Ag2CuSbS4 [I-42m] / PET-MAD-S 1.6 (machine-learned potential) / incompressibility 60 GPa
triclinic ordered LiAl<sub>0.5</sub>Ga<sub>0.5</sub>S<sub>0.5</sub>Se<sub>1.5</sub> [No. 1] / MACE-MPA-0 (machine-learned potential) / incompressibility 35 GPa
cubic Se [No. 221] / LDA / incompressibility 87 GPa [measured: Se (hexagonal, P3121): bulk modulus 7.9 GPa (piston displacement)]
Sr2WO4 [I4/mmm] / PBEsol / incompressibility 157 GPa
monoclinic NiCu<sub>3</sub>Ru<sub>2</sub>W<sub>2</sub> [No. 8] / MACE-MPA-0 (machine-learned potential) / incompressibility 248 GPa
monoclinic GaInMg<sub>5</sub>Ca [No. 15], at the lattice parameters of CaMg<sub>5</sub>AlGa / r2SCAN / incompressibility 46 GPa
tetragonal HgLiRbTe<sub>2</sub> [No. 119] / AM05 / incompressibility 22 GPa
monoclinic CdPb<sub>2</sub>O<sub>2</sub>I<sub>2</sub> [No. 12] / vdW-DF-cx / incompressibility 40 GPa
cubic AgPt<sub>4</sub>Ba [No. 216] / PET-OMat-S (machine-learned potential) / incompressibility 119 GPa
TaRh3 [P63/mmc], on the lattice of TaCo3 / r2SCAN / incompressibility 701 GPa
rhombohedral AlZnSbSe [No. 160] / PET-OMat-S (machine-learned potential) / incompressibility 49 GPa
Zn3SSeTe [Imm2] / Stillinger-Weber (force field) / incompressibility 86 GPa